Re_i in amorphous Ru<sub>46</sub>W<sub>28</sub>N<sub>26</sub> (relaxation started from the biggest holes in the network, averaged over sites) was studied in r2SCAN (remark: a learned potential made the glass), where its atoms-in-molecules (AIM) charge on Re at the saddle of the easiest diffusion jump equals 0.74 e, its V<sub>B</sub>(Re) at the TS of the lowest-E<sub>a</sub> hop equals 15.2 Å³, its local moment on the Re atom at the top of the lowest migration barrier equals 0 Bohr magnetons and its nearest-neighbor distance of Re at the saddle point of the lowest-barrier hop equals 2.00 Å.

Re on W's site in amorphous W39Si23N38 (mean over sites) was studied in r2SCAN (remark: a learned potential made the glass), where its electrons lost by Re according to Bader charge analysis equals 0.25 e, its Bader volume of Re equals 16.5 Å³, its local moment on the Re atom equals 0 Bohr magnetons and its distance between Re and the closest atom equals 2.07 Å.

Interstitial Re in Ta4N5 in I4/m was studied in r2SCAN, where its QTAIM atomic charge q(Re) equals 1.01 e, its atomic magnetic moment of rhenium equals 0 Bohr magnetons, its V<sub>rel</sub> equals 6.1 Å³ and its nearest Re–N separation equals 2.15 Å.

Interstitial Re (Re<sub>i</sub>) in Ti<sub>2</sub>CN in I4<sub>1</sub>/amd (atomically ordered alloy) was studied in r2SCAN, where its QTAIM atomic charge q(Re) equals 0.64 e, its atomic magnetic moment of rhenium equals 0 Bohr magnetons, its V<sub>rel</sub> equals 25.1 Å³, its nearest Re–C separation equals 1.90 Å, its nearest Re–N separation equals 1.91 Å and its nearest Re–Ti separation equals 2.09 Å.